Ti₂Co₅NiAl₄ [I4/mmm], [001] axis strained uniaxially by +1.5% by SevenNet-0 (machine-learned potential) => volume per atom 12.4 Å3/atom
PtPd [Pmmn] by PBEsol => volume per atom 14.7 Å3/atom